## monoclinic HfO2 (P2_1/c), niobium–silicon complex (Nb_Hf–Si_Hf), charge -2, spin 1/2, about C1 symmetry
PBEsol on HSE06 geometries results
remark: may be spin-contaminated
net spin on all the Hf atoms: 0.09 electrons
net spin on all the Nb atoms: 1.32 electrons
net spin on all the O atoms: 0.12 electrons
net spin on all the Si atoms: -0.52 electrons

## HfZrO4 (Pc), Rh on Hf's site, polar orthorhombic phase, Hf and Zr in alternate (001) planes, charge 0, spin 1/2, about C1 symmetry
DD-PBE0 on HSE06 geometries results
net spin on all the Hf atoms: 0.00 electrons
net spin on all the O atoms: 0.29 electrons
net spin on all the Rh atoms: 0.70 electrons
net spin on all the Zr atoms: 0.01 electrons